Hf5GaSn3 (space group P63/mcm), -0.5% uniaxial strain along [1-100] by r2SCAN -> DOS near E<sub>F</sub> (about ±0.4 eV) 0.507 states/eV per atom